Formula & Case & Method & Remark & Activation energy of permeation (per atom, from F2 gas) [eV] \\
\hline
an extra F atom in amorphous W2C & in one cell, at the highest saddle of the easiest endless path, with nearby atoms W 2.13, W 2.18, W 2.24, C 2.26, C 2.40, W 2.48, W 2.65, W 2.72 Å away, without zero-point energy & RPBE on rescaled r2SCAN geometries & not checked against measurements; for H in metallic glasses such barriers are mostly above the measured ones; a learned potential made the glass & 1.10 \\